First-principles data

HSE run on Ca₂GeN₄Si (I4̄), Al substitutional on Si (AlSi) finished: transition level above valence band (0/-1) = 0.62 eV, transition level below conduction band (0/-1) = 4.39 eV